Calculated properties

formula	space group	case	theory	electron affinity [eV]
2H-CdI2	P-3m1	sheet, 4 layers	PBEsol+D3(BJ)	3.8
TiLa2MgO6(11-20) surface	No. 148	5.6 Å thick layer	DFT (PBEsol)	2.4
TlRbTe(010) surface	No. 62	5.1 Å thick layer	DFT (PBEsol)	1.4
ordered Mg0.2Cd0.8Se0.6Te0.4(11-20) surface	No. 160	6.6 Å thick layer	WC	3.7